orthorhombic uranium silicide (U2Si) (#62) | DFT-r2SCAN | volume 21.0 Å³ per atom